Calculated properties

| Crystal | Symmetry | Case | Theory | Remark | Result | lab value |
|---|---|---|---|---|---|---|
| Ni3ZnC | Pm-3m, cubic | - | DFT (r2SCAN) | - | D_calc 8.10 g/cm^3; energy relative to competing phases 108 meV atom⁻¹; cohesive energy per atom 4.65 eV/atom; electronic DOS g(EF) 0.89 per eV per atom | - |
| Ta3AlSi5 | C2, monoclinic | (100) facet | DFT (PBEsol) | - | WF 4.3 eV | - |
| CaMg2B30C6N24 | P-3, trigonal | - | DFT (r2SCAN) | - | D_calc 2.28 g/cm^3; energy relative to competing phases 85 meV atom⁻¹; cohesive energy per atom 6.62 eV/atom | - |
| ZrPd16Au8Zn11Al12 | P-3m1, trigonal | - | DFT (r2SCAN) | - | bulk elastic modulus 154 GPa | - |
| SrPd(SO3)2 | P-1 | - | r2SCAN+rVV10 | - | volume per atom 16 Å³ per atom | - |
| Rb6MnW2O12 | C2/m | - | r2SCAN+U | the magnetic order is undecided | highest magnetic moment on any atom 0.83 μ_B; volume magnetization μ0M 0.00 T; energy advantage of parallel spin alignment over the best alternative arrangement 0.0 meV per magnetic atom | - |
| GeSi35C36 | P3m1, trigonal | - | DFT (r2SCAN) | - | rigidity modulus 201 GPa; Young's modulus 466 GPa | - |
| Cd15Zn16GaPTe31 | Cm, monoclinic | - | HSEsol | - | net magnetization 0.0 μB per atom | - |
| Ba2LuHfHO5 | P4/mmm, tetragonal | - | DFT (r2SCAN) | - | net magnetization 0.0 μB per atom | - |
| LiMg4SbTe3 | R3m, rhombohedral | - | r2SCAN+rVV10 | - | bulk elastic modulus 37 GPa | - |
| RbVO2 | R-3m, rhombohedral | - | DFT (r2SCAN) | - | D_calc 5.24 g/cm^3; energy relative to competing phases 171 meV atom⁻¹; cohesive energy per atom 4.93 eV/atom | - |
| V5W3Re10Al2 | I4/mmm, tetragonal | (102) facet | DFT (r2SCAN) | - | WF 4.6 eV | - |
| HfSn2 | Fddd, orthorhombic | (311) facet | DFT (r2SCAN) | on (311), next to Hf and Sn | r2SCAN energy of H2 fragments coadsorbed on neighboring sites -0.13 eV | - |
| Sr24TcSi7O8 | Pm | - | r2SCAN+rVV10 | - | D_calc 4.14 g/cm^3; cohesive energy per atom 4.16 eV/atom | - |
| GdPd6Sn | Fm-3m, cubic | - | DFT (r2SCAN) | - | calculated band gap Eg 0.0 eV | - |
| CaMg3ScO4N | R3m, rhombohedral | - | DFT (r2SCAN) | - | enthalpy of formation -2.8 eV/atom | - |
| Ta4Rh9Pt7 | Pm, monoclinic | - | DFT (r2SCAN) | - | enthalpy of formation -0.5 eV/atom | - |
| Cu2Th3S7 | P21/c, monoclinic | - | hybrid DFT (HSE06) | - | calculated Eg^dir 2.21 eV; calculated band-gap energy (incl. SOC) 2.20 eV | - |
| Nb2ZnN | Cmcm, orthorhombic | (001) facet | DFT (r2SCAN) | - | WF 3.9 eV | - |
| Sr2C3 | C2/m | (110) surface | r2SCAN+rVV10 | - | surface energy σ 1.1 J/m^2 | - |
| La12BiMg3Al5Se27 | P1, triclinic | - | hybrid DFT (HSE06) | - | calculated band-gap energy (incl. SOC) 1.50 eV | - |
| NaTlCu12Al16Th2O48 | Fm-3, cubic | (100) facet | DFT (r2SCAN) | may be polar | surface energy σ 1.7 J/m^2 | - |
| melilite-type Sr2MgSi2O7 | - | - | DFT (r2SCAN) | - | enthalpy of formation -3.2 eV/atom | formation enthalpy = -921.74 kcal/mol, or -3.3309 eV/atom (298 K) |
| CdSn4Te5 | R-3m, rhombohedral | - | r2SCAN+rVV10 | - | bulk elastic modulus 49 GPa | - |
| YCo2Si4 | R-3m, rhombohedral | - | DFT (r2SCAN) | - | D_calc 5.25 g/cm^3; cohesive energy per atom 5.23 eV/atom; electronic DOS g(EF) 0.251 per eV per atom | - |
| Mg13GaTe7Se7 | R3, rhombohedral | - | HSEsol | - | enthalpy of formation -1.1 eV/atom | - |
| Mg3Nb4O12F2 | C2/c, monoclinic | - | DFT (r2SCAN) | - | rigidity modulus 69 GPa; Young's modulus 177 GPa | - |
| La4Nd2O9 | P-3m1, trigonal | (0001) facet | G₀W₀@r2SCAN, with the vacuum from r2SCAN | about 0.4 eV less on a face of like energy; 4f levels left out | ionisation potential of the most stable crystal face from one-shot GW 6.72 eV; EA (G0W0, most stable surface) 0.82 eV | - |
| Y2C2Sb | C2/m, monoclinic | (100) facet | r2SCAN+rVV10 | - | WF 3.7 eV | - |
| Mn2Fe3 | C2/c, monoclinic | - | DFT (r2SCAN) | - | crystal elongation from the Wulff construction 1.03; Wulff shape flatness 1.07; surface energy weighted by Wulff facet area fractions 1.92 J/m^2; formation energy of a 5 nm nanoparticle 0.375 eV/atom; particle sphericity from the Wulff construction 0.95 | - |
| BaCa2H6 | P-62m, hexagonal | (0001) facet | DFT (r2SCAN) | - | surface energy σ 0.5 J/m^2 | - |
| Ta3Ni5Sb5 | C2 | - | G0W0 with spin-orbit coupling | - | calculated band gap Eg 0.7 eV | - |